DFT results

scalar-relativistic PBE0 run on an isolated pair of neutral Kr and Re atoms, lowest electronic state found, classical scattering by the repulsive part of the potential, by centre-of-mass energy (remark: not checked against measurements) finished: momentum-transfer cross section (at 100 eV) = 5.05 Å², momentum-transfer cross section (at 300 eV) = 3.23 Å², momentum-transfer cross section (at 1000 eV) = 1.81 Å², momentum-transfer cross section (at 3000 eV) = 1.00 Å²
harmonic transition-state theory on rev-vdW-DF2 run on Si2H6(ads) → SiH3SiH2(ads) + H(ads) on C54 TiSi2(111) (Si termination, N(CH3)2 precoverage 3.7 nm⁻²), 1.36 nm² surface supercell (remark: this method missed its lab check on clean surfaces' barriers; the layer rearranges into a higher form than its reference, and a lower one may exist; the barrier may be far too high, as the top wasn't joined to the reactant; no saddle, as the path falls straight to the products) finished: log10 of the backward rate constant in s⁻¹ (300 °C, per site at unit coverages) = 3.0, log10 of the reaction probability per collision from the gas (300 °C, if the layer doesn't block it) = -8.3
DFT (r2SCAN) run on non-crystalline Ga2O3, Ga atom (neighbours O at 1.85, 1.89, 1.93 and 1.97 Å; nearest metal Ga at 2.87 Å; 2.0 Å from the defect) at an O vacancy (charge +1; the missing O was bonded to 3 Ga; nearest metals Ga at 1.7 Å, Ga at 2.0 Å, Ga at 2.3 Å, Ga at 3.1 Å and Ga at 3.6 Å) (remark: not checked against measurements; a learned potential made the glass; this method's Ga and In couplings were 30 to 70% too small in two measured radicals; the isotropic part lacks core polarization; this form is never the stable one in HSE06) finished: isotropic ⁶⁹Ga hyperfine coupling = 268 MHz, principal ⁶⁹Ga hyperfine value (smallest in size) = 250 MHz, principal ⁶⁹Ga hyperfine value (middle in size) = 253 MHz, principal ⁶⁹Ga hyperfine value (largest in size) = 300 MHz
LAK ΔSCF on r2SCAN geometries run on amorphous In-Zn mixed oxide with a molar In-to-Zn ratio of 1:1, O atom (neighbours Zn at 1.90 Å (which has 4 O), Zn at 1.96 Å (4 O), In at 2.18 Å (5 O), In at 2.44 Å (6 O); 1.56 Å from the defect) at an O vacancy (charge +2; the missing O was bonded to 3 In and 2 Zn; nearest metals In at 2.0 Å, In at 2.4 Å, Zn at 2.5 Å, Zn at 2.7 Å and In at 2.7 Å) (remark: not checked against measurements; a learned potential made the glass; without the cell's charged background, about 0.2 eV higher per unit of positive charge) finished: core-level O 1s binding-energy shift (relative to its element's mean in the defect-free film) = 0.20 eV
PBEsol (partly with r2SCAN force constants) + T-matrix and Boltzmann transport run on alpha-Al2O3 [R-3c, no. 167], Ir(Al), charge q = 0, n_def = 1×10²⁰ cm⁻³ (remark: the same calculation in r2SCAN missed its lab check) finished: mean phonon-defect scattering rate from the mass change alone (2 THz) = 5.8 ns⁻¹, mean phonon-defect scattering rate from the mass change alone (3 THz) = 120 ns⁻¹, mean phonon-defect scattering rate from the mass change alone (4 THz) = 480 ns⁻¹, mean phonon-defect scattering rate from the mass change alone (6 THz) = 73 ns⁻¹, mean phonon-defect scattering rate from the mass change alone (8 THz) = 66 ns⁻¹, mean phonon-defect scattering rate from the mass change alone (12 THz) = 39 ns⁻¹
r2SCAN on HSE06 geometries run on bixbyite In2O3 [Ia-3, no. 206], (H(i)–F(i)) defect complex, charge +1, spin 1/2, about C1 symmetry, nucleus: In with 5 O at 2.10 to 2.21 Å and 1 F at 2.14 Å, 4.38 Å from the atom with the most spin (remark: the defect's images may have set the spin's place) finished: quadrupole coupling eQVzz/h of ¹¹⁵In = 223 MHz, net spin on the atom (in its Voronoi cell) = 0.001 electrons
LAK on r2SCAN geometries run on InGaZnO4 in the R3m structure with 11.1% Ta occupancy of the Ga positions (dopant density 1.4×10²¹ cm⁻³), crystalline, separate Ga and Zn layers, periodic dopants (q = 0), undoped r2SCAN cell, w/o SOC (remark: the same calculation in HSE06 missed its lab check) finished: rise of the absorption edge (undoped host with as many electrons in rigid bands) = 1.854 eV, optical effective mass (undoped host with as many electrons in rigid bands) = 0.627 m_e, unscreened plasma energy (undoped host with as many electrons in rigid bands) = 2.45 eV
r2SCAN+rVV10 run on acetone adsorbed on amorphous SiO2 with 2.1 OSiMe3 and 2.1 OH per nm², non-dissociative adsorption, θ = 0.69 nm⁻² (remark: distant slab atoms move, so it may depend on the cell's size; one small patch, and a learned potential made the glass; the surface is metastable, as it has a lower form; at best metastable, as a reacted form is lower in r2SCAN+rVV10) finished: net Bader charge on the adsorbate = 0.04 e, vacuum level shift on adsorption = -0.34 eV
PBEsol on rescaled r2SCAN geometries run on Os [P63/mmc, no. 194], substrate-free layer, 0.69 nm thick, parallel to the (11-20) plane, d = 5 ML, current parallel to [0001], T = 300 K (remark: not checked against measurements) finished: ballistic conductance per width = 12.4 G₀/nm, ballistic conductance per cross-sectional area = 1.41 ×10¹⁵ S/m², ratio to the bulk's ballistic conductance per area = 0.976, ratio to the bulk's conductivity (at the same constant relaxation time) = 0.486
a collision-limit estimate on ωB97M-V//PBE0-D3(BJ) run on gas-phase reaction Cu(hfac)(PMe3) → Cu(hfac) + PMe3, hfac: hexafluoroacetylacetonato (remark: not checked against measurements) finished: log10 of an upper bound on the high-pressure rate constant in s⁻¹ (200 °C) = -2.8, log10 of an upper bound on the high-pressure rate constant in s⁻¹ (300 °C) = 0.9, log10 of an upper bound on the high-pressure rate constant in s⁻¹ (400 °C) = 3.4
r2SCAN ΔSCF run on AlN, (S(N)–O(N)) defect complex, charge 0, atom: S with 4 Al at 2.19 to 2.37 Å and 1 O at 2.71 Å, part of the defect (remark: such values missed their lab check, which had only other elements) finished: core-level S 2p binding-energy shift (relative to S on N's site at charge +1) = -0.82 eV, initial-state part of the S 2p shift (relative to S on N's site at charge +1) = -0.78 eV, final-state (screening) part of the S 2p shift (relative to S on N's site at charge +1) = -0.04 eV
DFT (r2SCAN) run on layered hexagonal (held flat) GaN with Gd on 8.33% of the cation sites, clamped to the wurtzite phase's (0001) plane at +1% biaxial strain, one quasi-random Ga44Gd4N48 cell (remark: not checked against measurements) finished: energy relative to the wurtzite film = 463.2 meV per formula unit
LAK on r2SCAN geometries run on low-density a-InGaZnO4 (ρ = 5.53 g/cm³), In atom (neighbours O at 2.05, 2.11 and 2.18 Å; nearest metal Zn at 3.30 Å; 2.51 Å from the defect) with the most spin in its sphere at an O vacancy holding one H (charge 0; as H on metal; the missing O was bonded to 3 In and 1 Ga; nearest metals Ga at 1.9 Å, In at 2.3 Å, In at 2.5 Å, In at 2.8 Å and In at 2.9 Å) (remark: not checked against measurements; a learned potential made the glass; the isotropic part lacks core polarization; this form is never the stable one in HSE06) finished: isotropic ¹¹⁵In hyperfine coupling = 5717 MHz, principal ¹¹⁵In hyperfine value (smallest in size) = 5602 MHz, principal ¹¹⁵In hyperfine value (middle in size) = 5607 MHz, principal ¹¹⁵In hyperfine value (largest in size) = 5941 MHz
r2SCAN-D4//ωB97M-V run on gas-phase reaction In(NEtMe)3 + H2S → In(NEtMe)2(SH) + HNEtMe (remark: not checked against measurements; the reactants first form a complex; the barrier from the reactants' complex may be much higher) finished: activation enthalpy at 298 K (one step, from separated reactants) = -46.5 kJ/mol
DFT (LDA) run on Gd,Ta-codoped polar orthorhombic Hf0.5Zr0.5O2 (Pca2₁) with 12.5% Gd and 12.5% Ta on the cation sites, unstressed, disorder represented by a single Hf12Zr12Gd4Ta4O64 quasirandom cell finished: mean static permittivity (at fixed strain) = 24.3, static permittivity along the long axis a (at fixed strain) = 21.3, static permittivity along b (at fixed strain) = 26.9, static permittivity along the polar axis c (at fixed strain) = 24.6
rev-vdW-DF2 run on Mo((CH3)3CN)(N(CH3)2)2 adsorbed on Mo(110) precovered with 9.1 O per nm², 1.75 nm² surface supercell finished: shortest bond from adsorbate Mo to surface Mo = 2.48 Å, shortest bond from adsorbate C to surface Mo = 2.63 Å, shortest bond from adsorbate H to surface Mo = 2.16 Å, shortest bond from adsorbate N to surface Mo = 2.16 Å, longest C-C bond length within the adsorbate = 1.54 Å, longest Mo-N bond length within the adsorbate = 2.14 Å
scalar-relativistic PBE0 run on isolated P⁰–Cl⁰ atom pair, lowest state found, impact parameter b = 0, vs. Ecm (remark: not checked against measurements) finished: distance of closest approach (at 1 eV) = 1.552 Å, distance of closest approach (at 3 eV) = 1.492 Å, distance of closest approach (at 10 eV) = 1.362 Å, distance of closest approach (at 30 eV) = 1.181 Å, distance of closest approach (at 100 eV) = 0.924 Å, distance of closest approach (at 300 eV) = 0.651 Å
a collision-limit estimate on ωB97M-V//PBE0-D3(BJ) run on gas-phase reaction Ru(mmp)3 → Ru(mmp)2 + mmp, mmp: 1-methoxy-2-methyl-2-propoxo (remark: not checked against measurements) finished: log10 of an upper bound on the high-pressure rate constant in s⁻¹ (200 °C) = -11.1, log10 of an upper bound on the high-pressure rate constant in s⁻¹ (300 °C) = -5.4, log10 of an upper bound on the high-pressure rate constant in s⁻¹ (400 °C) = -1.4
harmonic transition-state theory on rev-vdW-DF2 run on the reaction CHC* → CH* + C* on Ru(0001) precovered with 3.9 CN per nm², 1.02 nm² cell (remark: this method missed its lab check on clean surfaces' barriers) finished: log10 of the forward rate constant in s⁻¹ (200 °C) = 1.9, log10 of the forward rate constant in s⁻¹ (300 °C) = 3.8, log10 of the forward rate constant in s⁻¹ (400 °C) = 5.2, log10 of the backward rate constant in s⁻¹ (300 °C, per site at unit coverages) = 3.0
ωB97M-V//ωB97X-D3(BJ) run on the gas-phase dissociation SiHI⁻ → SiI + H⁻ (remark: not checked against measurements) finished: dissociation energy at 0 K = 3.73 eV
DFT (r2SCAN) run on amorphous In-Ga-Zn oxide (In:Ga:Zn = 1:3:6), Zn atom (bonded to 5 O; 2.70 Å from the defect) at an O vacancy holding one H (charge -1; as H on metal; the missing O was bonded to 1 Ga and 2 Zn; nearest metals Ga at 1.5 Å, Zn at 1.7 Å, Zn at 1.8 Å, Zn at 2.7 Å and Ga at 3.3 Å) (remark: not checked against measurements; a learned potential made the glass; metals trap two of the electrons, and in HSE06 such forms are almost never as stable as charge +1; without the cell's charged background, about 0.2 eV higher per unit of positive charge; with the core hole its sign may differ) finished: initial-state Zn 1s binding-energy shift (relative to its element's mean in the defect-free film) = -0.23 eV, initial-state Zn 1s binding-energy shift (relative to the same atom without the defect) = 0.21 eV
HSE06 (relaxed in HSE06) run on chlorine-on-oxygen substitutional defect in amorphous indium-gallium-zinc oxide (In:Ga:Zn molar ratio of 10:1:1), O site originally coordinated by Ga (1.84 Å) and two In (2.04 and 2.14 Å) (remark: a learned potential made the glass; not checked against measurements; one site in one model; the ion has left its site, so it's more like an interstitial near a neutral vacancy; includes a lasting rearrangement of the glass) finished: transition level below conduction band (+1/-1) = -0.56 eV
DFT-PBEsol run on Ta [Im-3m], off-center C on Ta's site (remark: not checked against measurements) finished: formation energy relative to that of C's most stable site = 3.09 eV
HSE06 on r2SCAN+rVV10 geometries run on zinc-blende phase of GaN in which zinc substitutes for 8.33% of the cations and oxygen for 8.33% of the anions, unstressed, disorder represented by a single Ga44Zn4N44O4 quasirandom cell (remark: this method missed its lab check) finished: calculated band gap (counting any defect levels) = 2.85 eV